Compound & Space group & Case & Theory & Remark & Net spin on the atom (in its Voronoi cell) [electrons] \\
\hline
diamond cubic Si & Fd-3m & interstitial Hf, charge +2, spin 1, about C3v symmetry, nucleus: Si with 4 Si at 2.33 to 2.52 Å and 1 Hf at 2.52 Å, 2.52 Å from the atom with the most spin, mean of 3 alike & r2SCAN on HSE06 geometries & the ground state is unsure & 0.043 \\
4H-SiC & P6$_{3}$mc, No. 186 & carbon-site chlorine ($\mathrm{Cl_{C}}$), 4H polytype, charge 0, spin 1/2, on the hexagonal site of C, about Cs symmetry, nucleus: Si with 3 C at 1.83 Å, 1 Cl at 2.51 Å and 3 Si at 2.63 to 2.64 Å, with the most spin & PBEsol on HSE06 geometries & - & 0.280 \\